Task: estimate the AM05 result for tetragonal Ba<sub>2</sub>ScO<sub>4</sub>(001) [I4/mmm] (19.8-Å-thick slab) (remark: doubtful: it includes the strain energy of another functional's geometry).
Answer: surface energy γ 0.54 J m-2

Q: What does DFT (PBEsol) give for the point defect Pb<sub>Fe</sub> (site 1 of 2) in β-iron disilicide (1/8 substitution)?
A: The substitution energy is 6.98 eV.

Q: What does DFT (r2SCAN) give for a neutral Zr-on-Cu antisite (site 1 of 3) in YZr2Cu9 [R-3m] (36-atom cell)?
A: The average nearest-neighbor outward relaxation at the defect site is 0.109 angstrom and the maximum host-atom displacement Δr<sub>max</sub> is 0.199 angstrom.

Q: What does DFT (r2SCAN) give for the (100) surface of YGa4 [Imma] (8.8 Å film)?
A: The surface energy γ is 0.88 J m-2.